Simulation summary

Q: What does r2SCAN+U give for CuNiV4O12 in P-1 (temperature: 300) (remark: without scattering by spins)?
A: The largest eigenvalue of κ_lat (r2SCAN+U, phonon BTE, T = 300 K) is 5.52 W/m-K, the average lattice thermal conductivity of the isotopically pure crystal at 300 K (BTE, r2SCAN+U) is 4.04 W/m-K, the r2SCAN+U phonon thermal conductivity in the a direction at 300 K from Boltzmann transport theory is 3.86 W/m-K, the lattice contribution to the thermal conductivity along b at 300 K (Peierls–Boltzmann equation, r2SCAN with a Hubbard U correction) is 5.48 W/m-K and the c-axis lattice thermal conductivity at 300 K from the Boltzmann transport equation with r2SCAN+U is 3.48 W/m-K.

Q: What does r2SCAN give for the (0 0 1) face of CaAu10Al2 in Fmmm?
A: The specific surface energy is 0.94 J/m^2.

Task: estimate the HSE06 result for AlTaO4 in C2/m.
Answer: calculated smallest valence-to-conduction band separation at the same k-point 6.11 eV

Task: estimate the HSE06 result for Ta3O6N in Cm.
Answer: calculated smallest valence-to-conduction band separation at the same k-point 3.75 eV